{"formula": "TiAmSiO5", "sg": "Cc", "xc": "r²SCAN+U", "electron effective mass [m_e]": 25.00}
{"formula": "K3LaGe2O7", "sg": "P63/mmc", "xc": "DFT-r2SCAN", "electron effective mass [m_e]": 0.57}